quartz (SiO2) (P3_221, #154), point defect Ag_Si
functional: r²SCAN
Bader charge of the Ag atom in charge state +3: 1.26 e

uncovered (110) face of tantalum, surface Ta atom (bonded to H and 10 Ta, and to C of the adsorbate; 0.1 Å above the adsorbate-free surface's top heavy atom) beside intact adsorbed SiMe3(NHSiMe3), coverage 0.81 per nm²
functional: r2SCAN ΔSCF on r2SCAN+rVV10 geometries
remark: its lab check passed, but had no case like this
BE(Ta 4f7/2) relative to the Fermi edge with single-line experimental calibration: 22.04 eV
Ta 4f7/2 core-level shift with respect to the substrate line: 0.47 eV
Ta 4f7/2 initial-state shift vs. the substrate line: 0.62 eV
final-state (screening) contribution to the Ta 4f7/2 binding energy shift from the substrate line: -0.15 eV

ferroelectric orthorhombic HfO2, point defect Sc_Hf, charge +1, spin 1, about C1 symmetry, nucleus: Sc with 7 O at 2.08 to 2.28 Å, part of the defect, 2.15 Å from the atom with the most spin
functional: HSE06
remark: a lower, rearranged state exists; the electron may be partly the host's own
Voronoi spin population of the atom: -0.018 electrons
s-orbital spin population in the atom's PAW sphere: -0.002 electrons
local p-channel spin population (PAW-sphere projection): -0.004 electrons
d-projected spin magnetization within the atom's PAW sphere: -0.019 electrons

clean (110) facet of GaSb, etch step *Ga + *SbH2 + HCl(g) → *Ga-Cl + SbH3(g) (HCl turning SbH2 into SbH3; once the site has reacted with 2 HCl), 1.58 nm² cell
functional: RPBE//r2SCAN+rVV10
remark: not checked against measurements; a better way to the gas may need less; a higher saddle may lie on the way; the saddle covers only a later part of the step
effective barrier (largest energy rise from an earlier to a later state along the pathway, including desorption): 0.81 eV

GaAs, V_Ga-Se_As complex, charge -1, spin 1/2, about Cs symmetry, nucleus: Ga with 4 As at 2.46 to 2.50 Å, 2.47 Å from the atom with the most spin, mean of 2 alike
functional: HSE06
remark: probably depends on the cell's size
Voronoi spin population of the atom: 0.034 electrons
s-orbital spin population in the atom's PAW sphere: 0.002 electrons
local p-channel spin population (PAW-sphere projection): 0.021 electrons
d-projected spin magnetization within the atom's PAW sphere: 0.006 electrons

zinc-blende InP (F-43m), C on P's site next to Se on P's site, charge 0, Cs symmetry, local vibrational mode: the 3rd highest of 3, mainly a stretch of In-C
functional: r²SCAN
kinetic energy distribution (KED) fraction for the C atom in the defect: 0.95
mode kinetic energy fraction on In at 2.24 Å from the defect's C: 0.03
vibration angle of the defect's C atom from a ⟨111⟩ direction: 8 deg

ordered Hf0.5Zr0.5O2 (Pc, #7), V_Hf-Ta_Hf complex, polar orthorhombic phase, Hf and Zr in alternate (001) planes, charge -3, atom: O with 2 Zr at 2.05 to 2.10 Å and 1 Hf at 2.12 Å, 2.3 Å from the defect
functional: r2SCAN ΔSCF
remark: such values missed their lab check
O 1s binding energy shift with respect to the corresponding site in the pristine bulk: -1.20 eV
O 1s core-level shift with respect to the site-averaged pristine bulk value: -0.98 eV
initial-state contribution to the O 1s core-level shift relative to the same site in the perfect crystal: -1.08 eV
core-hole screening component of the oxygen 1s XPS chemical shift vs. the same crystallographic site in the defect-free crystal: -0.12 eV

the reaction CHC* → CH* + C* on Al-terminated NiAl(100)
functional: optB88-vdW//rev-vdW-DF2
remark: the same calculation in rev-vdW-DF2 missed its lab check
activation energy (Ea) relative to the adsorbed reactant state: 1.48 eV

bare rutile SnO2(110), etch step PF3(g) → F (on 1 Sn) + PF2 (on 1 O and 1 Sn) (PF3 breaking its P-F bond), 1.29 nm² cell
functional: rev-vdW-DF2//r2SCAN+rVV10
remark: not checked against measurements; sensitive to the slab's thickness
reaction barrier measured from the adsorbed initial state: 0.31 eV
ΔETS vs. isolated reactants: -0.32 eV
reverse barrier: 1.35 eV
overall activation energy (maximum energy increase from any state to any subsequent state): 0.31 eV

reaction of SiF3-OPO(OH)2 (phosphosilicate glass model cluster) with H3PO4 in water to break the Si–O bond, 3 further explicit waters, etchant at 1 mol/L, associative path
functional: B3LYP-D4/C-PCM
remark: this method missed its lab check
free-energy increase ΔG at 25 °C between the two states identified by ωB97M-V as setting the barrier: 35.9 kJ mol⁻¹

OH⁻/N(CH3)4⁺ etching of the Ge-H bond of GeH3-H in water, 3 further explicit waters, etchant at 1 mol/L, its parts already together, associative path
functional: LC-ωPBE-D3(BJ)/SMD//B3LYP-D4
remark: this method missed its lab check; a structure keeps a stray imaginary mode
G_rel of the 3rd TS (H transfer, T = 25 °C, zero at separated reactants): 115.0 kJ mol⁻¹

interface-adjacent H interstitial in the HfO2/GaAs(110) heterostructure, 0.0 Å into the GaAs from interface 2, the lower (110) face of GaAs against HfO2, bonded to 1 H at charge +1, bonded to 1 Hf at charge -1
functional: TASK
remark: one site in one model; the defect moves or rebonds away from this site; the same calculation in HSE06 missed its lab check
defect effective U parameter centered on charge state 0: -0.92 eV

product complex of the gas-phase silylation Ni(Me-amd)2 + Si2H6 → Ni(Me-amd)(SiH3) + SiH3N(C(CH3)(NCH3))(CH3), singlet; Me-amd: N,N'-dimethylacetamidinate
functional: ωB97X-D3(BJ)
Ni-N bond length (bond that breaks during the reaction): 1.89 Å
Ni-N MBO (bond broken on reaction): 0.55
length of the Si-Si bond cleaved in the reaction: 3.29 Å
Mayer bond index of the scissile Si–Si bond: 0.08
r_Ni–Si (bond formed during the reaction): 2.22 Å
MBO(Ni–Si) for the bond formed during the reaction: 0.89

amorphous In-Ga oxide (In:Ga = 1:5), O atom (bonded to 1 In and 3 Ga; 2.81 Å from the defect) at an O vacancy with one H 2.2 Å away (charge -1; as H on metal; the missing O was bonded to 3 Ga; the metals nearest to the vacant site are Ga at 1.5 Å, Ga at 1.6 Å, Ga at 2.2 Å, In at 3.2 Å and Ga at 3.4 Å)
functional: r²SCAN
remark: not checked against measurements; a learned potential made the glass; metals trap two of the electrons, and in HSE06 such forms are almost never as stable as charge +1; without the cell's charged background, about 0.2 eV higher per unit of positive charge; with the core hole its sign may differ
initial-state O 1s core-level shift (CLS) from the mean O binding energy in the defect-free film: 0.09 eV
O 1s binding energy shift without final-state effects, relative to the same atom in the absence of the defect: -0.09 eV

ordered Ga0.25Al0.75P (P-43m, #215), point defect Au_Ga, an ordered alloy
functional: r²SCAN
Bader charge of the Au atom in charge state -1: -0.18 e
Bader charge of the Au atom in charge state -2: -0.25 e

aqueous Si(SiH3)3–Br + H3O⁺ acid hydrolysis reaction (Si–Br cleavage, cluster model of Si following a halogen etch), 4 further explicit waters, etchant at 1 mol/L, associative path
functional: PBE0-D3(BJ)/SMD//B3LYP-D4
remark: this method missed its lab check; rough, as its top isn't a saddle; probably too high, as the hydronium must stay beside the bond
largest free energy barrier at 25 °C measured from the reactants or any preceding minimum: 51.2 kJ mol⁻¹
lg(k/s⁻¹) per bond from Eyring theory at 25 °C and c(etchant) = 1 mol/L: 3.8